First-principles data

r2SCAN predicts that ZrCoGaAl₄ (P4/mmm, #123) has a computed electronic band gap of 0.00 eV. PBE predicts that Li₅OBr₃ (Cmmm, #65) has a computed electronic band gap of 3.48 eV. r²SCAN+U gives CuCoMnF6 (C2) a computed electronic band gap of 0.53 eV. HSE06 gives KCuS (Pnma) a computed electronic band gap of 2.92 eV. r2SCAN predicts that Li₄SnS₃ (R3̄m, #166) has a computed electronic band gap of 1.99 eV. r2SCAN predicts that ScMnCu (P4122) has a computed electronic band gap of 0.00 eV. r²SCAN+rVV10 predicts that NaH₂P₃O₆F₆ (Cc, #9) has a computed electronic band gap of 6.67 eV. PBE gives GdPb₃ (Pm3̄m, #221) a computed electronic band gap of 0.00 eV. r²SCAN+U+rVV10 predicts that Tl₄Fe₃Cl₁₂ (I4/mmm, #139) has a computed electronic band gap of 1.35 eV. r2SCAN predicts that KPF₆ (R3̄, #148) has a computed electronic band gap of 8.61 eV. r²SCAN+U predicts that Ba₄ScMo₃F₂₀ (P1̄, #2) has a computed electronic band gap of 3.97 eV. HSE06 predicts that NaBeNbO₄ (I4̄, #82) has a computed electronic band gap of 6.31 eV.